First-principles data

Crystal	Space group	Functional	Result
PaNSe	P4/nmm, No. 129	r²SCAN+rVV10	D_calc 10.24 g cm⁻³; formation energy with respect to competing phases -239 meV per atom; cohesive energy Ec 6.85 eV/atom
AlSeCl	P2_1/m, No. 11	r²SCAN+rVV10	formation energy per atom -1.4 eV/atom